Simulation summary

## 4H-SiC(0001), with one OH on each top Si atom, ordered monolayer of the aminosilane C8H21NSi (O-H* + R-SiMe2(NMe2) → O-SiMe2R* + HNMe2, R = butyl)
r2SCAN+rVV10 on rev-vdW-DF2 geometries results
remark: not checked against measurements; on the hexagonally stacked one of this polytype's two terraces; a small difference, which magnifies errors; at one density or more, the reference surface relaxed to a lower form
ΔE per added molecule (2.44 → 3.05 molecules/nm², ΔE < 0 favorable): -0.4 eV

## cubic BAs, iron-for-boron substitution (FeB), net spin 5 μB at charge 0 and 4 μB at charge -1
HISS results
remark: the spin is unsure; such values missed their lab check
vertical PL energy, conduction band electron captured by the defect at q = 0: 1.59 eV
vertical excitation energy from the defect level to the CBM, initial charge state -1: 1.66 eV
Eem^vert (h⁺ capture, initial q = -1): 0.49 eV
E_abs for hole photoemission to the valence band from q = 0 (vertical): 0.56 eV

## ZnO [P63mc], wurtzite structure, in uniaxial strain normal to (10-10), lateral lattice held
r²SCAN results
longitudinal stiffness coefficient in the linear elastic regime: 212 GPa

## beta-Ga2O3 [C2/m], Al on Ga's site next to Li on Ga's site, charge -1, spin 1/2, on the Ga site with 4 O at a mean 1.84 Å and the Ga site with 6 O at a mean 2.00 Å, about C1 symmetry, nucleus: Ga with 6 O at 1.84 to 2.15 Å, 4.28 Å from the atom with the most spin
DD-PBE0 on HSE06 geometries results
CQ(⁶⁹Ga): -28.0 MHz
atomic spin population (Voronoi partitioning): 0.000 electrons

## amorphous In-Ga-O with In:Ga = 1:2, Ga atom (bonded to 4 O; 3.99 Å from the defect) at interstitial H (charge -1; as a hydroxyl; nearest metals Ga at 2.4 Å, In at 2.6 Å, Ga at 2.7 Å, Ga at 2.8 Å and Ga at 3.1 Å)
r²SCAN results
remark: such values missed their lab check; a learned potential made the glass; metals trap two of the electrons, and in HSE06 such forms are almost never as stable as charge +1; includes a lasting rearrangement of the glass
⁷¹Ga QCC (C_Q): 22.9 MHz
asymmetry parameter of the nuclear quadrupole interaction: 0.83

## SiGe (F-43m) with V replacing 3.12% of the Si atoms (7.3×10²⁰ cm⁻³), ordered alloy, periodic array of neutral dopants, at the undoped r2SCAN lattice, no spin-orbit coupling
r²SCAN results
remark: not checked against measurements
VBM shift upon doping, with host-core alignment: -0.070 eV
spectral weight retained by the valence band edge: 87 %
percentage contribution of vanadium to the valence band maximum (VBM): 11 %
exchange splitting of the valence band maximum (minority minus majority spin): 0.136 eV
shift of the conduction band minimum on doping, referenced to the host atomic cores: 0.048 eV
remaining spectral weight at the bottom of the conduction band: 82 %

## Ta diffusion along the Cu(111)/Si-terminated 3C-SiC(111) coincidence interface, matched at 13:9 surface cells, rotated by 13.9°, SiC strained by -1.4% and -1.4%
r²SCAN results
remark: this method missed its lab check; an idealized interface
migration energy of the substitutional tantalum–copper vacancy complex along [-101]: 2.13 eV
migration energy of the substitutional tantalum–copper vacancy complex along [1-21]: 2.13 eV

## α-Al2O3 [#167], yttrium–yttrium defect pair (YAl–YAl), charge -1, spin 1/2, about C1 symmetry, nucleus: Y with 7 O at 2.08 to 3.05 Å, part of the defect and with the most spin
HSE06 results
atomic spin population (Voronoi partitioning): 0.294 electrons
l = 0 projected spin population in the atom's PAW sphere: 0.021 electrons
p-projected spin magnetization within the atom's PAW sphere: 0.060 electrons
d-orbital spin population in the atom's PAW sphere: 0.250 electrons
f-electron spin density integrated over the atomic PAW sphere: 0.006 electrons

## CH3CHCH2* scission to CH2CHCH2* + H* on Si-terminated IrSi (011) (axis convention b < a < c) precovered by 5.1 Cl nm⁻², 1.57 nm² cell
r2SCAN+rVV10//rev-vdW-DF2 results
remark: the same calculation in rev-vdW-DF2 missed its lab check on clean surfaces' barriers; the layer rearranges into a higher form than its reference, and a lower one may exist
Ea from the adsorbed reactant: 0.50 eV
reverse activation barrier from the separately adsorbed products: 0.78 eV
transition-state energy relative to that on the clean surface, both referenced to the gas phase: 0.46 eV

## a shorted capacitor of tetragonal (P4mm) PbZr0.5Ti0.5O3 (001) between Pt(001) electrodes, 16 cation planes thick, ending in (Zr,Ti)O2 below and PbO above, ordered alloy, fcc Pt strained to fit the film, abrupt single-domain model, at the bottom electrode
PBEsol on r2SCAN+rVV10 geometries results
remark: the same calculation in r2SCAN+rVV10 missed its lab check; includes any change in the interface's bonding
ferroelectric modulation of the electron barrier height (polarisation away from minus towards the electrode): 0.50 eV

## otherwise H-covered Si(110), reaction Ge2H6(g) → GeH3* + GeH3* (dissociative adsorption) at two top atoms that face each other across a trough (bare Si and bare Si), 1.25 nm² cell
r2SCAN+rVV10 results
bond length d_Ge–Si in the reaction product (shorter of two new bonds): 2.39 Å
bond length d_Ge–Si in the reaction product (longer of two new bonds): 2.39 Å

## an extra Be atom in amorphous TaB2, relaxed from the largest voids, mean over sites
PBEsol on r2SCAN geometries results
remark: the same calculation in r2SCAN missed its lab check; a learned potential made the glass; some hops don't start from their lowest state; other atoms move most in some hops; single hops understate the barrier to diffusion
lowest barrier for a single hop: 1.42 eV
saddle-point energy of the lowest-barrier hop relative to bulk Be: 1.13 eV

## selenium-doped cubic BN (space group F-43m), 6.25% N-site substitution, 5.3×10²¹ cm⁻³, periodic array of neutral dopants, at the undoped r2SCAN lattice, no spin-orbit coupling
r²SCAN results
remark: not checked against measurements
v_doped/v_undoped (band velocity at the Fermi surface, supercell folding corrected): 0.99
Bloch character of the unfolded band at the Fermi energy: 85 %
Se character of the band at the Fermi surface: 11 %
site-projected band weight at the Fermi surface (replaced atom, before doping): 2.2 %

## hexagonal La2O3, fluorine–aluminum defect pair (FO–AlLa), charge +1, on the O site with 6 La at 2.73 Å, atom: O with 1 Al at 1.80 Å and 3 La at 2.53 to 2.69 Å, 1.8 Å from the defect
r²SCAN results
QTAIM atomic charge of O in the ground state: -1.53 e
change in O Bader charge relative to the perfect crystal: -0.17 e

## C [#227], magnesium–boron defect pair (MgC–BC), charge +1, C3v symmetry, atom: the defect's B, with 3 C and 1 Mg as neighbours
r²SCAN results
largest principal self-force constant with all other atoms frozen: 40.5 eV/Å²
on-site force constant along the intermediate principal axis (all other atoms fixed): 40.2 eV/Å²
self-force constant along the softest principal axis with the rest of the lattice frozen: 34.9 eV/Å²

## hydroxylated monoclinic HfO2(-111), with 2.3 terminal OH, 2.3 bridging OH and 2.3 H2O per nm², O atom (bonded to H and C; donating an H bond to O) of intact adsorbed HCOOH, coverage 0.76 per nm²
r2SCAN on r2SCAN+rVV10 geometries results
remark: at best metastable, as a reacted form is lower
atoms-in-molecules (AIM) charge on O in the ground state: -1.23 e
atoms-in-molecules (AIM) charge on O with the core vacancy present and its charge counted: -0.70 e
core-hole-induced increase in the adsorbate's Bader electron count (overestimates CT): 0.22